DFT (LDA) gives Cs2LiLaF6 (space group Fm-3m) a calculated minimum direct band gap of 6.918 eV.
DFT-PBE predicts that TlCu$_{2}$TaS$_{4}$ (space group Ama2) (+2.4% isotropic strain within the (001) plane) has a calculated minimum direct band gap of 1.824 eV.
DFT-PBEsol predicts that AlBNP (space group P3m1) has a calculated minimum direct band gap of 1.255 eV.
DFT-PBE predicts that YAl$_{3}$N$_{4}$ (space group Pm-3m) (keeping the ScAl$_{3}$N$_{4}$ lattice) has a calculated minimum direct band gap of 1.626 eV.
HSE06@PBE gives K$_{2}$SeBr$_{6}$ (space group Fm-3m) (+1% [111] uniaxial strain) a calculated minimum direct band gap of 2.749 eV.
rSCAN gives ZrSn$_{2}$PtSe$_{8}$ (space group C2/m) a calculated minimum direct band gap of 0.432 eV.
In experiments on GaAs (F-43m), the band gap is 1.43 eV (sphalerite, at Γ). GW (G₀W₀@PBE) gives zinc-blende GaAs (space group F-43m) a calculated minimum direct band gap of 0.966 eV.
DFT (LDA) gives Ga$_{2}$Al$_{3}$NAs$_{4}$ (space group I-4m2) a calculated minimum direct band gap of 0.392 eV.
HSE06@PBE gives a two-dimensional structure of WSSe (in-plane ε$_{xx}$ = ε$_{yy}$ = -1.2%) a calculated minimum direct band gap of 2.580 eV.
DFT-PBEsol predicts that TiSiSe$_{4}$ (space group P2) has a calculated minimum direct band gap of 0.496 eV.
HSE06@PBE predicts that CsKH6SnO6 (space group R3) has a calculated minimum direct band gap of 5.527 eV.
WC gives Ba4Hf3ZrS12 (space group P-1) (-1% uniaxial strain along [001]) a calculated minimum direct band gap of 1.084 eV.